Simulation summary

## Ti4Al2Bi (P4/mmm)
r2SCAN meta-GGA results
volume: 17.9 Å3/atom

## Ba2Mo2O4(OH)F7 (P-1)
r2SCAN meta-GGA results
incompressibility: 44 GPa